DFT results

| Compound | Space group | System | Theory | Work function Φ [eV] |
|---|---|---|---|---|
| Ga2Nb2Ti | #127 | (101) face, 12.4-Å-thick slab | DFT (PBEsol) | 4.0 |
| Al4Cu | #166 | (11-20) face, 11.2-Å-thick slab | DFT (PBEsol) | 4.2 |